Simulation summary

Within r2SCAN+rVV10 shifted to the HSE06 gap, C<sub>3</sub>H<sub>18</sub>ClLaNO<sub>13</sub>P<sub>3</sub> in Cc is found to have a direct absorption edge (α = 1 μm⁻¹) of 7.51 eV, a calculated onset energy in excess of the band gap E<sub>g</sub> of 0.14 eV, a direct absorption edge (α = 10 μm⁻¹) of 7.81 eV, an absorption coefficient at 589 nm from direct transitions of 0.00 per μm and an ideal solar cell efficiency for a 0.5 μm thick absorber with direct absorption only of 0.0 %. Ir<sub>3</sub>NbHf<sub>4</sub> in I4/mmm was studied in r²SCAN, where its modulus of rigidity (G) equals 76.6 GPa, its Young's modulus E equals 204 GPa, its negative ratio of transverse to axial strain equals 0.33, its ρ equals 16.3 g/cc, its hydrostatic bulk modulus equals 201 GPa and its A^U equals 0.10. MnZnS<sub>2</sub> in P3m1 was studied in r²SCAN, where its Curie–Weiss temperature equals -688 K. Within r²SCAN, ReDy<sub>2</sub>C<sub>2</sub> in Pnma is found to have an interband ε<sub>2</sub> averaged over 800–2500 nm of 19. Within r²SCAN, In<sub>3</sub>AgY in I4mm is found to have a 4d-projected electron count per Y site in the occupied bands of 2.0, a mean energy of the filled yttrium 4d states measured from the Fermi level of -2.06 eV, a 4d-projected electron count per Ag site in the occupied bands of 9.7, a mean energy of the filled silver 4d states measured from the Fermi level of -5.75 eV, a 5s-projected electron count per In site in the occupied bands of 1.1 and a mean energy of the filled indium 5s states measured from the Fermi level of -6.16 eV. Hf<sub>4</sub>PN<sub>3</sub> in P6<sub>3</sub>/mmc was studied in r²SCAN, where its interband imaginary permittivity ε″ at 3 eV equals 5.4 and its interband imaginary permittivity ε″ at 5 eV equals 5.8. Within r²SCAN, La<sub>3</sub>Ba<sub>2</sub>Si<sub>7</sub> in P-62m is found to have an interband imaginary permittivity ε″ at 3 eV of 12 and an interband imaginary permittivity ε″ at 5 eV of 7.9. Within r²SCAN, Pu<sub>3</sub>KCs<sub>2</sub>O<sub>12</sub> in R-3m is found to have a formation energy relative to the convex hull of 23 meV per atom, a cohesive energy E<sub>c</sub> of 4.95 eV/atom, a ρ of 6.13 g/cc and a DFT+SOC formation energy of -2.484 eV/atom. RuMnBa<sub>4</sub>O<sub>8</sub> in Cmmm was studied in r2SCAN+U, where its absolute value of the nuclear quadrupole coupling constant of ruthenium equals 12.3 MHz and its highest ν<sub>NQR</sub>(Ru) equals 3.70 MHz. O3-ScNaO<sub>2</sub> was studied in r²SCAN, where its modulus of rigidity (G) equals 79.6 GPa, its Young's modulus E equals 194 GPa, its negative ratio of transverse to axial strain equals 0.22, its ρ equals 3.56 g/cc, its hydrostatic bulk modulus equals 111 GPa and its A^U equals 0.62. Within r²SCAN, Zn<sub>9</sub>Ti<sub>2</sub>Zr in R-3m is found to have a d<sub>NN</sub>(Zn–Zn) of 2.48 Å, a first-neighbor distance r(Ti–Zn) of 2.89 Å and a first-neighbor distance r(Zr–Zn) of 2.92 Å. Within HSE06, MgCr<sub>7</sub>S<sub>12</sub>O<sub>48</sub> in P1 is found to have a calculated energy band gap of 0.00 eV. Cu<sub>3</sub>Pt<sub>4</sub>Ti<sub>2</sub> in C2/m was studied in r²SCAN, where its average QTAIM atomic volume of Ti equals 8.9 Å3, its average QTAIM atomic volume of Pt equals 18.5 Å3 and its average QTAIM atomic volume of Cu equals 11.4 Å3. Within r2SCAN+rVV10, CH<sub>8</sub>BLiN<sub>2</sub>O in C2/c is found to have a first-neighbor distance r(N–H) of 1.01 Å, a first-neighbor distance r(B–H) of 1.21 Å, a first-neighbor distance r(C–O) of 1.26 Å and a first-neighbor distance r(Li–O) of 1.91 Å. Within r²SCAN, AlZn<sub>8</sub>Pt<sub>6</sub> in R-3 is found to have a spectral position of the reflectivity minimum of 520 nm and a reflectance at the dip of 54 %. Ga in P-1 was studied in r²SCAN, where its ρλ product along the least favorable axis equals 7.76 ×10⁻¹⁶ Ω m².